Relaxed structures from a DFT study of these cases:
- an In vacancy with added H near the interface of amorphous HfO2 on amorphous In2O3
- an In vacancy near the interface of amorphous HfO2 on amorphous In2O3

They can include metastable forms and reference structures, such as a clean host or a free molecule. Learned potentials proposed many of the starting structures, and made any amorphous part.

A periodic cell (HHf40In51O158, charge +1, net moment 1 μB), relaxed in r2SCAN:
250
Lattice="11 0 0 0 11 0 0 0 26.2338" pbc="T T T"
O 10.899 9.493 0.018
Hf 7.713 8.154 0.199
Hf 5.579 5.494 0.298
O 9.522 7.141 0.253
O 5.856 9.48 0.252
O 10.978 4.585 0.44
O 3.89 6.467 0.512
In 9.833 0.228 0.626
O 1.081 0.836 0.564
In 1.805 5.704 0.609
O 7.737 0.881 0.747
O 2.725 3.696 0.986
O 2.821 9.686 1.123
In 5.735 0.354 1.386
In 0.776 2.904 1.389
In 4.339 8.294 1.417
O 3.793 1.293 1.588
O 6.505 7.21 1.644
O 8.686 9.34 1.652
O 9.919 1.992 1.868
In 10.733 8.327 1.889
In 7.94 2.866 2.032
O 5.579 4.621 2.08
O 1.536 7.281 2.09
In 2.149 0.164 2.445
O 6.109 2.03 2.639
In 4.198 3.083 2.69
O 1.043 4.788 2.9
O 0.215 10.197 3.049
O 8.233 4.693 3.101
O 5.626 10.149 3.203
O 1.398 1.97 3.275
In 7.485 9.147 3.298
O 4.286 7.464 3.394
In 6.451 5.948 3.453
In 10.158 5.33 3.593
O 10.04 7.446 3.725
In 2.373 6.438 3.795
In 10.314 1.419 3.877
O 8.274 1.958 4.071
O 3.523 4.505 4.183
In 6.365 0.929 4.536
O 7.17 7.564 4.497
O 2.714 10.536 4.466
O 4.363 1.983 4.634
O 10.443 3.413 4.727
In 1.583 3.615 4.656
In 4.262 9.018 4.839
O 7.913 10.4 4.894
In 0.826 9.572 4.995
O 2.266 8.037 5.29
In 8.3 3.591 5.433
O 6.409 5.003 5.414
O 1.3 5.581 5.593
In 8.973 7.506 5.629
O 10.77 0.47 5.652
O 9.254 5.478 5.679
In 4.816 3.681 5.814
In 3.228 0.86 6.08
O 5.141 10.661 6.136
O 6.704 2.385 6.186
O 1.879 2.582 6.443
O 10.395 8.887 6.426
O 4.649 7.857 6.616
In 9.041 10.565 6.583
In 10.767 4.934 7.038
In 2.644 6.706 7
In 6.037 6.278 7.161
O 7.603 7.846 7.176
O 4.187 5.139 7.261
O 9.671 3.072 7.412
In 0.36 1.587 7.48
O 4.231 2.262 7.485
O 1.94 10.898 7.531
In 6.04 1.292 7.81
In 5.831 9.264 7.795
O 7.485 10.742 8.006
O 1.57 5.018 8.177
O 10.14 6.545 8.247
O 10.198 0.068 8.323
In 2.991 3.602 8.5
In 0.383 9.221 8.497
O 7.284 5.083 8.614
O 1.76 7.696 8.605
O 4.812 10.826 8.992
In 8.305 7.125 9.069
O 5.971 7.599 9.079
In 8.669 3.426 9.304
O 1.527 2.143 9.359
In 2.745 0.316 9.476
O 6.667 2.281 9.559
In 0.692 6.109 9.726
O 9.622 8.825 9.697
O 10.363 4.44 9.905
In 8.781 10.789 9.919
O 4.026 4.048 10.222
In 6.025 4.355 10.182
O 1.361 10.027 10.303
O 9.408 1.756 10.573
O 6.849 9.901 10.604
In 5.701 0.698 10.805
In 0.363 2.97 10.934
O 7.921 7.181 11.149
In 5.722 7.9 11.125
O 3.704 0.993 11.23
O 3.603 7.408 11.178
O 7.8 4.054 11.337
O 1.622 4.778 11.466
O 0.461 7.226 11.493
In 2.039 8.632 11.625
O 5.73 5.827 11.664
In 9.604 8.246 11.828
In 3.634 5.416 11.917
O 8.67 10.142 12.008
In 8.361 2.358 12.443
O 6.695 1.073 12.527
O 10.344 3.528 12.706
In 7.658 5.69 12.697
In 3.364 2.154 12.886
In 0.227 5.535 12.982
O 5.633 8.786 13.046
O 4.505 3.773 13.081
O 1.447 1.434 13.35
O 9.454 6.652 13.369
O 10.794 9.143 13.402
O 2.844 9.159 13.435
H 10.468 10.052 13.492
In 7.137 10.185 13.457
O 3.773 6.159 14.034
O 9.363 1.539 14.109
O 7.252 3.393 14.191
O 1.341 4.196 14.26
O 4.072 0.995 14.46
Hf 0.112 2.615 14.478
O 6.63 5.928 14.479
Hf 4.264 8.115 14.542
In 2.312 10.814 14.491
Hf 5.444 4.224 14.826
O 0.745 6.668 14.795
O 8.397 8.987 14.868
O 6.979 0.341 15.246
Hf 10.225 7.971 15.197
Hf 2.346 5.529 15.487
Hf 8.049 2.177 15.642
O 9.776 3.598 15.735
O 5.809 8.317 15.697
O 1.006 9.111 15.747
O 0.626 10.537 15.682
O 3.533 3.832 15.83
O 3.626 9.861 16.007
Hf 4.973 0.618 16.237
O 9.092 6.465 16.195
O 3.178 7.255 16.243
O 1.066 2.064 16.312
O 5.9 2.592 16.276
Hf 7.005 6.894 16.331
Hf 8.108 10.056 16.62
O 9.251 0.772 16.66
O 5.649 5.338 16.662
O 9.898 9.04 17.001
Hf 9.345 4.764 17.293
O 1.705 4.962 17.332
Hf 2.372 8.684 17.348
Hf 0.13 0.738 17.524
O 8.032 3.232 17.492
O 6.28 10.785 17.549
O 3.616 1.096 17.627
Hf 2.583 3.079 17.566
O 7.432 8.396 17.657
Hf 6.231 3.998 17.993
O 0.829 7.454 18.065
O 7.584 5.65 18.218
O 1.24 10.229 18.28
O 4.368 3.428 18.495
O 10.599 4.475 18.773
O 1.489 1.704 18.889
O 8.56 10.258 18.87
Hf 10.258 8.643 18.989
O 10.076 1.576 19.093
O 3.302 9.044 19.128
Hf 6.583 9.666 19.163
Hf 1.258 5.817 19.297
Hf 2.942 0.166 19.447
O 5.828 7.871 19.508
O 2.125 3.883 19.605
O 3.204 6.207 19.591
O 9.09 7.265 19.831
O 4.969 10.753 19.945
Hf 0.227 2.971 20.139
O 6.117 4.471 20.051
Hf 7.167 6.416 20.17
Hf 8.951 0.583 20.473
Hf 4.075 3.707 20.485
Hf 4.04 7.636 20.542
O 10.511 9.997 20.457
O 7.221 1.813 20.603
O 0.51 7.545 20.559
O 3.65 1.732 20.779
O 0.302 4.976 21.148
O 7.201 10.268 21.082
O 1.986 10.743 21.243
O 8.441 5.164 21.261
O 9.586 2.522 21.365
O 5.485 6.588 21.528
Hf 5.644 0.805 21.552
Hf 7.47 3.505 21.827
Hf 9.905 6.572 21.82
Hf 0.889 9.13 21.823
O 1.1 2.505 21.987
O 3.194 4.723 21.97
O 7.821 7.611 21.963
O 5.376 2.883 22.127
O 2.803 8.066 22.07
O 9.281 0.176 22.441
O 10.026 8.541 22.67
O 4.272 10.958 22.744
Hf 2.492 1.101 22.836
Hf 8.054 9.572 22.9
Hf 1.323 4.487 23.001
O 6.499 4.777 23.217
O 0.668 6.51 23.161
Hf 10.243 1.821 23.299
Hf 6.522 6.795 23.359
O 6.789 0.328 23.538
O 8.214 2.785 23.516
Hf 4.462 4.408 23.588
O 6.18 8.83 23.64
O 0.821 0.6 23.791
O 3.022 2.836 23.819
O 9.22 6.292 23.87
O 1.184 9.042 23.873
O 10.766 3.699 24.005
O 4.597 6.436 23.989
Hf 2.656 7.311 24.044
O 2.509 5.238 24.485
Hf 5.05 10.315 24.538
Hf 10.484 7.877 24.696
O 8.604 9.04 24.815
O 3.15 0.446 24.872
O 3.55 8.921 24.935
O 9.389 1.171 25.048
Hf 7.449 1.787 25.107
In 9.405 4.78 25.339
O 6.916 6.56 25.412
O 4.995 3.891 25.489
O 5.499 1.141 25.589
O 1.274 7.331 25.611
Hf 1.813 10.109 25.586
In 3.572 2.262 25.871
O 7.842 3.62 26.194

A periodic cell (HHf40In51O158, net moment 2 μB), relaxed in r2SCAN:
250
Lattice="11 0 0 0 11 0 0 0 26.2338" pbc="T T T"
O 10.872 9.477 -0.002
O 9.499 7.111 0.227
Hf 7.697 8.125 0.209
O 5.819 9.455 0.229
Hf 5.58 5.478 0.331
O 10.995 4.565 0.414
O 3.888 6.449 0.499
In 9.822 0.229 0.613
O 1.058 0.822 0.551
In 1.802 5.701 0.607
O 7.723 0.847 0.715
O 2.715 3.682 0.98
O 2.795 9.678 1.089
In 5.726 0.333 1.382
In 0.764 2.902 1.415
In 4.305 8.281 1.424
O 3.779 1.273 1.585
O 6.49 7.161 1.611
O 8.676 9.315 1.639
O 9.895 1.98 1.866
In 10.739 8.332 1.905
In 7.931 2.89 2.05
O 5.577 4.6 2.102
O 1.545 7.277 2.079
In 2.131 0.147 2.444
O 6.11 2.014 2.609
In 4.191 3.064 2.701
O 1.042 4.783 2.895
O 8.261 4.768 2.974
O 0.211 10.184 3.064
O 5.641 10.145 3.19
O 1.38 1.957 3.275
In 7.511 9.185 3.323
O 4.279 7.468 3.389
In 6.488 5.937 3.454
In 10.156 5.321 3.608
O 10.044 7.44 3.718
In 2.368 6.439 3.811
In 10.284 1.409 3.891
O 8.254 2.023 4.077
O 3.517 4.499 4.187
In 6.371 0.945 4.546
O 7.17 7.579 4.485
O 2.723 10.539 4.456
O 4.386 1.986 4.633
O 10.435 3.409 4.711
In 1.576 3.61 4.667
In 4.275 9.017 4.848
O 7.957 10.45 4.894
In 0.845 9.6 5.047
O 2.279 8.039 5.305
O 6.45 4.989 5.407
In 8.347 3.57 5.548
O 1.304 5.58 5.605
In 8.982 7.517 5.613
O 10.749 0.474 5.673
O 9.28 5.487 5.707
In 4.828 3.691 5.817
In 3.245 0.855 6.085
O 5.155 10.65 6.115
O 6.719 2.377 6.213
O 1.883 2.562 6.434
O 10.407 8.872 6.463
O 4.665 7.852 6.635
In 9.041 10.542 6.635
In 2.673 6.718 7.027
In 10.803 4.978 7.089
In 6.072 6.278 7.153
O 7.629 7.86 7.17
O 4.226 5.143 7.275
O 9.69 3.105 7.417
In 0.375 1.582 7.51
O 4.244 2.273 7.476
O 1.928 10.866 7.512
In 6.053 1.312 7.841
In 5.816 9.26 7.824
O 7.473 10.726 8.062
O 1.627 5.048 8.194
O 10.192 0.074 8.37
O 10.168 6.519 8.382
In 3.018 3.599 8.523
In 0.391 9.218 8.54
O 7.332 5.09 8.606
O 1.784 7.699 8.647
O 4.799 10.839 8.952
In 8.301 7.139 9.081
O 6.036 7.588 9.112
In 8.75 3.453 9.34
O 1.578 2.138 9.351
In 2.75 0.316 9.46
O 6.677 2.297 9.595
O 9.591 8.86 9.733
In 0.773 6.083 9.808
O 10.522 4.337 9.936
In 8.71 10.802 9.957
In 6.058 4.401 10.175
O 4.059 4.065 10.253
O 1.397 10.012 10.333
O 9.392 1.759 10.618
In 5.711 0.662 10.783
O 6.84 9.901 10.865
In 0.445 2.886 11.073
O 7.975 7.208 11.204
O 3.719 7.401 11.198
In 5.807 7.935 11.178
O 3.727 0.865 11.26
O 7.853 4.161 11.291
O 0.557 7.312 11.54
O 1.673 4.858 11.565
In 2.218 8.673 11.629
O 5.795 5.824 11.75
In 9.678 8.247 11.799
In 3.7 5.412 11.963
O 9.037 10.296 12.156
In 8.308 2.467 12.399
O 6.69 1.139 12.524
H 9.73 10.789 12.629
O 1.269 1.843 12.778
In 3.33 2.088 12.842
O 10.203 3.707 12.774
In 7.75 5.73 12.755
In 0.261 5.573 13.039
O 4.471 3.715 13.133
O 5.741 8.715 13.198
In 7.185 10.224 13.297
O 9.54 6.794 13.43
O 0.38 10.352 13.352
O 2.932 9.104 13.534
O 10.933 9.115 13.479
O 9.282 1.547 14.032
O 7.249 3.499 14.162
O 3.945 6.107 14.16
Hf 0.066 2.589 14.352
O 1.313 4.17 14.399
O 3.756 0.98 14.537
O 6.768 5.99 14.574
Hf 4.377 8.134 14.674
In 2.125 10.655 14.747
Hf 5.428 4.318 14.806
O 0.821 6.682 14.811
O 8.598 9.055 14.868
O 6.883 0.322 15.174
Hf 10.39 8.025 15.365
Hf 2.381 5.52 15.524
Hf 7.982 2.181 15.57
O 0.909 1.269 15.795
O 9.851 3.5 15.774
O 1.078 9.173 15.791
O 3.555 3.836 15.881
O 5.96 8.359 15.881
O 3.715 9.814 16.069
Hf 4.924 0.606 16.181
O 5.884 2.601 16.226
O 9.232 6.51 16.31
O 3.24 7.22 16.326
Hf 7.092 6.865 16.416
O 9.1 0.795 16.604
Hf 8.029 10.064 16.555
O 5.662 5.356 16.692
O 10.03 9.468 17.06
Hf 9.388 4.716 17.27
O 1.668 4.938 17.344
Hf 2.268 8.63 17.327
O 8.021 3.225 17.434
Hf 10.964 0.558 17.469
O 6.191 10.686 17.5
O 3.651 1.145 17.64
Hf 2.681 3.119 17.626
O 7.778 8.361 17.739
Hf 6.254 3.995 17.982
O 0.645 7.449 17.999
O 7.613 5.61 18.232
O 1.344 10.306 18.246
O 4.39 3.469 18.535
O 1.363 1.812 18.58
O 10.57 4.443 18.787
Hf 10.016 8.595 18.94
O 8.435 10.364 18.863
O 10.056 1.507 19.067
O 3.269 9.048 19.114
Hf 6.542 9.648 19.148
Hf 1.195 5.816 19.305
Hf 2.933 0.133 19.388
O 5.824 7.81 19.369
O 3.118 6.26 19.532
O 2.132 3.865 19.626
O 9.017 7.19 19.902
O 4.94 10.706 19.949
Hf 0.218 2.928 20.082
O 6.117 4.443 20.068
Hf 7.119 6.379 20.203
O 10.426 9.927 20.361
Hf 8.895 0.588 20.466
Hf 4.077 3.664 20.534
O 0.446 7.503 20.514
Hf 4.005 7.657 20.477
O 7.167 1.792 20.595
O 3.605 1.707 20.741
O 0.283 4.942 21.128
O 7.151 10.227 21.082
O 1.897 10.76 21.177
O 9.561 2.495 21.322
O 8.418 5.122 21.283
O 5.445 6.635 21.484
Hf 5.62 0.754 21.572
Hf 7.424 3.483 21.825
Hf 9.877 6.526 21.828
Hf 0.839 9.104 21.752
O 1.075 2.482 21.944
O 3.186 4.725 21.957
O 7.776 7.577 21.992
O 2.755 8.072 22
O 5.33 2.836 22.142
O 9.266 0.14 22.417
O 9.994 8.514 22.635
O 4.212 10.923 22.723
Hf 2.448 1.079 22.812
Hf 8.024 9.544 22.892
Hf 1.301 4.454 22.982
O 0.672 6.49 23.116
O 6.428 4.779 23.17
Hf 10.204 1.807 23.277
Hf 6.445 6.801 23.364
O 6.741 0.317 23.504
O 8.178 2.758 23.495
Hf 4.41 4.398 23.616
O 6.136 8.83 23.624
O 0.786 0.602 23.78
O 2.967 2.824 23.797
O 1.143 9.04 23.82
O 9.242 6.268 23.872
O 4.529 6.442 23.936
O 10.732 3.686 23.972
Hf 2.599 7.304 23.99
O 2.479 5.223 24.468
Hf 5.008 10.299 24.539
Hf 10.456 7.874 24.681
O 8.57 9.012 24.798
O 3.118 0.441 24.856
O 3.502 8.912 24.887
O 9.361 1.154 25.022
Hf 7.422 1.783 25.115
In 9.402 4.786 25.363
O 6.884 6.541 25.384
O 4.976 3.881 25.493
O 5.473 1.126 25.576
O 1.252 7.324 25.581
Hf 1.781 10.094 25.564
In 3.54 2.241 25.877
O 7.828 3.605 26.176

A periodic cell (HHf40In51O158, charge +3, net moment 1 μB), relaxed in r2SCAN:
250
Lattice="11 0 0 0 11 0 0 0 26.2338" pbc="T T T"
O 10.873 9.46 0.011
Hf 7.708 8.137 0.171
O 5.847 9.457 0.248
Hf 5.613 5.412 0.318
O 9.514 7.122 0.258
O 10.976 4.558 0.495
In 1.861 5.617 0.489
In 9.778 0.183 0.566
O 1.088 0.755 0.552
O 3.925 6.392 0.572
O 7.718 0.884 0.713
O 2.718 3.629 0.975
In 0.775 2.785 1.245
O 2.74 9.526 1.179
In 5.761 0.319 1.382
In 4.398 8.257 1.392
O 3.812 1.227 1.582
O 8.667 9.358 1.625
O 6.547 7.213 1.682
O 9.923 1.932 1.818
In 10.676 8.354 1.877
In 7.959 2.842 2.021
O 5.611 4.569 2.109
O 1.498 7.191 2.109
In 2.17 0.125 2.435
O 6.145 1.987 2.641
In 4.22 3.021 2.692
O 1.133 5.057 2.891
O 8.264 4.675 3.078
O 0.26 10.16 3.073
O 1.439 2.021 3.195
O 5.66 10.122 3.213
In 7.491 9.075 3.281
O 4.317 7.47 3.396
In 10.164 5.353 3.547
In 6.503 5.909 3.454
O 9.973 7.453 3.668
In 10.374 1.407 3.824
In 2.508 6.441 3.881
O 8.342 1.947 4.074
O 3.565 4.465 4.186
O 2.776 10.531 4.448
In 6.438 0.9 4.526
O 7.149 7.537 4.543
O 4.433 1.954 4.636
O 10.511 3.449 4.585
In 1.621 3.632 4.635
In 4.34 9.016 4.854
O 7.972 10.349 4.865
In 0.913 9.59 5.033
O 2.346 8.041 5.338
In 8.382 3.578 5.441
O 6.48 4.95 5.406
O 10.851 0.498 5.62
O 1.385 5.574 5.628
In 8.99 7.514 5.614
O 9.337 5.486 5.684
In 4.873 3.641 5.824
In 3.297 0.845 6.066
O 5.218 10.626 6.148
O 6.778 2.352 6.179
O 1.957 2.577 6.397
O 10.448 8.862 6.418
In 9.131 10.581 6.518
O 4.726 7.815 6.65
In 10.843 4.989 7.074
In 6.131 6.233 7.124
In 2.741 6.685 7.057
O 7.655 7.809 7.203
O 4.284 5.103 7.283
O 9.75 3.1 7.376
In 0.467 1.611 7.478
O 4.291 2.216 7.503
O 2.035 10.854 7.494
In 6.118 1.266 7.797
In 5.919 9.226 7.786
O 7.594 10.726 7.993
O 10.33 0.051 8.244
O 1.664 5.015 8.192
O 10.194 6.523 8.381
In 3.056 3.566 8.527
In 0.441 9.166 8.502
O 7.341 5.096 8.616
O 1.828 7.662 8.657
O 4.966 10.773 9.025
In 8.331 7.127 9.129
O 6.108 7.676 9.201
O 1.616 2.103 9.343
In 8.785 3.45 9.314
In 2.828 0.279 9.436
O 6.757 2.264 9.543
O 9.656 8.888 9.739
In 0.792 6.044 9.793
In 8.918 10.877 9.771
O 10.546 4.297 9.932
In 6.083 4.36 10.177
O 4.095 4.005 10.254
O 1.433 9.998 10.283
O 9.444 1.713 10.604
In 5.782 0.716 10.772
O 7.172 9.919 10.802
In 0.487 2.858 11.099
O 3.782 0.867 11.212
O 7.996 7.112 11.241
O 3.667 7.317 11.193
In 5.769 7.785 11.24
O 7.876 4.089 11.261
O 1.666 4.828 11.509
O 0.478 7.264 11.528
In 2.15 8.603 11.583
O 5.789 5.732 11.786
In 9.628 8.277 11.832
O 8.247 10.018 11.863
In 3.67 5.346 11.973
In 8.335 2.41 12.404
O 6.641 1.118 12.548
In 3.372 2.021 12.842
O 10.214 3.631 12.766
In 7.74 5.599 12.819
O 1.304 1.962 12.867
In 0.169 5.522 12.901
O 5.597 8.779 13.092
O 4.394 3.712 13.162
O 10.608 9.351 13.395
O 9.533 6.742 13.485
O 2.835 9.093 13.46
In 6.961 10.259 13.564
H 10.348 10.273 13.562
O 9.229 1.597 14.08
O 7.177 3.584 14.076
O 3.909 6.123 14.162
O 3.761 0.902 14.508
Hf 0.041 2.579 14.505
O 1.062 4.538 14.482
O 6.723 6.07 14.577
Hf 4.279 8.144 14.685
In 2.071 10.555 14.658
Hf 5.366 4.383 14.811
O 0.96 7.172 14.921
O 8.282 9.12 14.874
O 0.431 0.553 15.204
Hf 10.029 8.109 15.178
O 6.832 0.464 15.262
Hf 7.938 2.331 15.583
O 9.606 3.686 15.643
Hf 2.399 5.54 15.601
O 1.048 8.517 15.552
O 5.832 8.421 15.849
O 3.47 3.877 15.882
O 3.555 9.811 16.041
Hf 4.836 0.69 16.218
O 5.825 2.706 16.196
O 9.143 6.59 16.285
O 3.256 7.266 16.348
Hf 6.993 6.949 16.422
O 0.853 2.55 16.54
O 9.089 0.945 16.641
Hf 8.007 10.242 16.621
O 5.576 5.434 16.681
O 9.979 9.425 16.851
Hf 0.071 0.855 17.338
Hf 9.32 4.78 17.283
O 1.714 5.133 17.432
Hf 2.265 8.603 17.446
O 7.954 3.299 17.481
O 6.111 10.724 17.506
O 3.582 1.226 17.627
Hf 2.483 3.169 17.664
O 7.721 8.445 17.731
O 1.424 10.419 17.82
Hf 6.16 4.066 17.984
O 7.547 5.696 18.208
O 0.625 7.565 18.166
O 4.325 3.503 18.536
O 10.55 4.494 18.784
Hf 9.885 8.651 18.801
O 8.405 10.424 18.809
O 1.44 1.707 18.915
O 10.04 1.586 19.048
O 3.145 9.065 19.197
Hf 6.491 9.686 19.158
Hf 2.867 0.199 19.389
Hf 1.155 5.864 19.393
O 5.779 7.852 19.382
O 3.105 6.277 19.613
O 2.062 3.916 19.659
O 9.033 7.214 19.869
O 4.894 10.745 19.926
Hf 0.171 2.962 20.13
O 6.088 4.489 20.069
Hf 7.114 6.414 20.192
O 10.449 9.899 20.243
Hf 8.899 0.63 20.419
Hf 4.037 3.703 20.514
Hf 3.998 7.672 20.54
O 7.162 1.806 20.59
O 0.484 7.428 20.694
O 3.613 1.731 20.767
O 7.136 10.245 21.066
O 0.228 4.926 21.207
O 1.886 10.767 21.19
O 9.527 2.519 21.345
O 8.388 5.153 21.271
Hf 5.583 0.799 21.537
O 5.457 6.655 21.514
Hf 0.809 9.116 21.743
Hf 7.421 3.5 21.817
Hf 9.862 6.542 21.841
O 1.04 2.482 21.996
O 3.154 4.732 22.001
O 7.786 7.604 21.981
O 5.33 2.871 22.136
O 2.76 8.085 22.061
O 9.299 0.134 22.359
O 9.996 8.531 22.653
O 4.223 10.929 22.728
Hf 2.428 1.064 22.823
Hf 8.033 9.563 22.874
Hf 1.28 4.444 23.026
O 6.443 4.775 23.206
Hf 10.205 1.796 23.269
O 0.62 6.452 23.251
Hf 6.478 6.792 23.367
O 6.76 0.327 23.509
O 8.184 2.788 23.506
Hf 4.425 4.385 23.604
O 6.166 8.823 23.653
O 0.775 0.584 23.795
O 2.98 2.801 23.82
O 1.151 9.018 23.838
O 9.177 6.277 23.895
O 4.546 6.421 23.964
Hf 2.623 7.298 24.003
O 10.747 3.647 24.059
O 2.478 5.21 24.532
Hf 5.021 10.298 24.512
Hf 10.475 7.85 24.679
O 8.598 9.027 24.8
O 3.115 0.384 24.878
O 3.54 8.877 24.935
O 9.335 1.131 25.003
Hf 7.409 1.781 25.076
In 9.4 4.766 25.359
O 6.871 6.553 25.424
O 4.983 3.848 25.496
O 5.476 1.106 25.575
O 1.298 7.364 25.646
Hf 1.802 10.015 25.581
In 3.57 2.199 25.854
O 7.809 3.632 26.2

A periodic cell (HHf40In51O158), relaxed in r2SCAN:
250
Lattice="11 0 0 0 11 0 0 0 26.2338" pbc="T T T"
O 10.875 9.496 0.009
O 9.521 7.125 0.221
Hf 7.705 8.144 0.177
Hf 5.687 5.418 0.327
O 5.835 9.447 0.275
O 0.01 4.597 0.443
In 1.861 5.699 0.495
O 3.979 6.39 0.51
In 9.828 0.242 0.605
O 1.066 0.823 0.581
O 7.725 0.9 0.744
O 2.734 3.678 0.998
O 2.801 9.655 1.105
In 5.735 0.322 1.404
In 0.782 2.917 1.427
In 4.303 8.246 1.373
O 3.791 1.262 1.604
O 6.6 7.123 1.642
O 8.686 9.331 1.634
O 9.921 1.985 1.885
In 10.748 8.289 1.861
In 7.935 2.836 2.056
O 5.616 4.556 2.119
O 1.551 7.207 2.055
In 2.141 0.127 2.442
O 6.117 1.982 2.671
In 4.207 3.039 2.713
O 1.048 4.725 2.939
O 8.267 4.649 3.127
O 0.234 10.132 3.065
O 5.666 10.123 3.228
O 1.401 1.927 3.295
In 7.511 9.099 3.289
O 4.295 7.439 3.36
In 6.497 5.894 3.465
In 10.182 5.288 3.637
O 10.027 7.407 3.699
In 2.39 6.38 3.773
In 10.326 1.374 3.894
O 8.286 1.905 4.096
O 3.537 4.458 4.203
O 7.153 7.534 4.507
O 2.74 10.484 4.464
In 6.393 0.865 4.564
O 4.385 1.93 4.658
In 1.592 3.569 4.69
O 10.447 3.362 4.758
In 4.293 8.96 4.838
O 7.96 10.324 4.913
In 0.86 9.527 5.015
O 2.299 7.975 5.285
O 6.444 4.932 5.42
In 8.334 3.534 5.482
O 1.292 5.544 5.602
In 8.978 7.484 5.606
O 10.803 0.422 5.671
O 9.279 5.453 5.723
In 4.844 3.615 5.835
In 3.257 0.796 6.091
O 5.165 10.584 6.142
O 6.73 2.314 6.221
O 10.428 8.817 6.449
O 1.913 2.522 6.452
O 4.674 7.789 6.637
In 9.084 10.513 6.605
In 2.661 6.649 7.01
In 10.788 4.899 7.091
In 6.065 6.21 7.161
O 7.625 7.783 7.172
O 4.218 5.078 7.263
O 9.684 3.022 7.415
In 0.411 1.543 7.527
O 4.258 2.187 7.516
O 1.985 10.823 7.54
In 5.854 9.202 7.804
In 6.077 1.246 7.869
O 7.52 10.671 8.038
O 1.623 4.985 8.17
O 10.238 0.017 8.34
O 10.165 6.442 8.392
In 3.018 3.545 8.526
In 0.445 9.185 8.533
O 7.295 5.025 8.594
O 1.784 7.628 8.638
O 4.896 10.746 9.03
In 8.298 7.057 9.068
O 6.064 7.599 9.15
In 8.747 3.36 9.337
O 1.601 2.081 9.356
In 2.829 0.297 9.484
O 6.718 2.208 9.612
O 9.636 8.813 9.73
In 0.768 5.995 9.803
O 10.536 4.222 9.891
In 8.789 10.752 9.92
O 4.067 4.035 10.227
In 6.068 4.32 10.204
O 1.45 9.985 10.299
O 9.421 1.65 10.625
In 5.801 0.551 10.87
O 7.137 9.885 10.985
In 0.447 2.826 11.109
O 3.748 7.337 11.146
O 7.973 7.034 11.156
In 5.858 7.837 11.23
O 3.808 0.892 11.256
O 7.879 4.063 11.254
O 1.665 4.828 11.499
O 0.547 7.262 11.529
In 2.216 8.58 11.551
O 5.8 5.737 11.766
In 9.646 8.09 11.751
In 3.686 5.37 11.956
In 8.36 2.404 12.409
O 6.786 1.039 12.585
O 9.37 9.919 12.704
O 1.232 1.788 12.778
In 3.273 2.099 12.844
O 10.22 3.668 12.78
In 7.742 5.574 12.818
In 0.253 5.517 13.035
O 4.441 3.701 13.119
O 5.728 8.737 13.162
O 9.49 6.736 13.405
O 2.924 9.062 13.416
In 7.289 10.132 13.433
O 10.484 9.547 13.628
O 9.242 1.618 14.089
O 7.213 3.622 14.085
O 3.908 6.107 14.127
O 1.382 4.158 14.3
O 3.658 1.005 14.539
Hf 0.075 2.616 14.486
O 6.687 6.114 14.533
In 2.138 10.528 14.609
H 10.746 10.966 14.632
Hf 4.37 8.12 14.677
Hf 5.358 4.405 14.801
O 0.732 6.638 14.762
O 0.369 0.548 15.129
O 8.276 8.855 15.058
O 6.888 0.371 15.21
Hf 10.291 8.069 15.221
Hf 2.325 5.565 15.513
Hf 7.946 2.295 15.557
O 1.069 9.006 15.616
O 9.688 3.689 15.65
O 3.528 3.926 15.911
O 5.81 8.38 15.975
O 3.678 9.846 15.987
Hf 4.871 0.665 16.172
O 5.847 2.677 16.157
O 9.241 6.581 16.329
O 3.197 7.267 16.273
Hf 7.117 6.999 16.357
O 0.93 2.413 16.505
O 9.095 0.939 16.635
Hf 8.029 10.196 16.617
O 5.666 5.446 16.651
O 10.005 9.505 16.942
Hf 9.352 4.787 17.275
Hf 2.189 8.68 17.265
Hf 0.034 0.854 17.429
O 7.969 3.303 17.44
O 1.658 5.098 17.364
O 6.143 10.753 17.514
O 3.624 1.213 17.613
Hf 2.526 3.182 17.607
O 7.769 8.451 17.802
Hf 6.186 4.079 17.949
O 1.429 10.497 17.923
O 0.618 7.57 18.073
O 7.583 5.703 18.204
O 4.354 3.501 18.521
O 10.558 4.507 18.795
Hf 9.907 8.67 18.823
O 8.408 10.47 18.842
O 1.448 1.756 18.94
O 10.034 1.632 19.067
O 3.127 9.09 19.119
Hf 6.509 9.721 19.16
Hf 1.171 5.894 19.319
Hf 2.873 0.211 19.356
O 5.786 7.89 19.367
O 2.084 3.958 19.626
O 3.117 6.282 19.575
O 9.031 7.228 19.889
O 4.891 10.745 19.946
O 6.096 4.517 20.049
Hf 0.202 3.002 20.136
Hf 7.11 6.442 20.157
O 10.451 9.959 20.256
Hf 8.897 0.663 20.449
Hf 4.045 3.744 20.491
Hf 3.977 7.731 20.45
O 7.165 1.848 20.607
O 0.468 7.488 20.599
O 3.64 1.768 20.762
O 7.134 10.298 21.087
O 0.247 4.973 21.185
O 1.897 10.809 21.201
O 8.381 5.189 21.278
O 9.541 2.553 21.361
Hf 5.569 0.84 21.526
O 5.438 6.696 21.469
Hf 0.822 9.149 21.708
Hf 7.414 3.542 21.832
Hf 9.867 6.575 21.811
O 1.056 2.526 22.001
O 3.15 4.751 21.988
O 7.771 7.652 21.98
O 2.759 8.132 22.005
O 5.332 2.915 22.141
O 9.297 0.174 22.39
O 9.997 8.565 22.624
O 4.236 10.984 22.747
Hf 2.432 1.107 22.826
Hf 8.029 9.596 22.884
Hf 1.284 4.494 23.011
O 6.431 4.827 23.197
O 0.662 6.525 23.18
Hf 10.202 1.848 23.292
Hf 6.425 6.849 23.32
O 8.166 2.82 23.523
O 6.771 0.364 23.557
Hf 4.413 4.424 23.602
O 6.154 8.874 23.654
O 0.78 0.653 23.825
O 2.981 2.844 23.826
O 1.148 9.09 23.799
O 9.239 6.309 23.873
O 4.51 6.475 23.899
O 10.728 3.713 24.023
Hf 2.61 7.351 23.955
O 2.47 5.259 24.518
Hf 5.018 10.34 24.532
Hf 10.476 7.9 24.651
O 8.599 9.05 24.796
O 3.116 0.445 24.876
O 3.526 8.928 24.896
O 9.342 1.189 25.037
Hf 7.409 1.808 25.102
In 9.407 4.829 25.377
O 6.872 6.587 25.368
O 4.994 3.877 25.483
O 5.473 1.133 25.618
O 1.296 7.421 25.593
Hf 1.786 10.082 25.562
In 3.547 2.248 25.878
O 7.793 3.691 26.226
